When CoRu3NbTi3 (space group #38) is calculated with GGA-PBEsol, the density of states within about 0.2 eV of the Fermi level is 0.641 states/eV per atom, the spin polarisation near the Fermi level is 25.58 % and the largest spin moment on one atom is 1.108 μB.